Simulation summary

hafnium molybdenum nitride HfMoN$_2$ (space group Pnma), (100) surface, 5.4 Å film; BLYP; electron work function: 3.83 eV
hafnium cobalt germanide Hf$_2$CoGe$_2$ (space group P4/mbm), (100) surface, 6.2 Å film; HSEsol (remark: doubtful: it includes the strain energy of another functional's geometry); specific surface energy: 2.06 J/m^2
Zr-Ag-In compound Zr$_2$AgIn (space group I4/mmm), lead-on-indium substitution (Pb$_{In}$), 1 in 8; mBEEF; electronic density of states near the Fermi level (within about 0.4 eV): 0.912 states/eV per atom
γ-molybdenum monocarbide (space group P$\bar{6}$m2); LDA; electronic density of states near the Fermi level (within about 0.4 eV): 0.234 states/eV per atom
Mg7In2 (space group P-31m), neutral Mg-on-In antisite, 27-atom cell, In-rich; r2SCAN; E$_{form}$: 0.16 eV
Cd$_2$OSe (space group Cmc2$_1$); r2SCAN+D3(BJ)-ATM (remark: doubtful: it includes the strain energy of another functional's geometry); ΔE$_f$: -0.90 eV per atom
Ru-Co-Ni compound RuCo$_4$Ni (space group Amm2), (010) surface, 7.5 Å film; r2SCAN (remark: doubtful); electron work function: 4.39 eV
Ta-Nb compound Ta$_6$Nb (space group C2/m); SevenNet-l3i5 (machine-learned potential); ΔE$_f$: 0.00 eV per atom